r²SCAN+D3(BJ) predicts that SnSb6Te10 (R-3m) has an E_f of -0.15 eV/atom. SevenNet-0 (machine-learned potential) gives V4Os3Co (P4/mmm) an E_f of -0.27 eV/atom. r²SCAN gives ZnWN₂ (P6₃/mmc) an E_f of -0.41 eV/atom. MACE-MPA-0 (machine-learned potential) gives Ti₂Nb₄Ni₉ (P-1) an E_f of -0.20 eV/atom.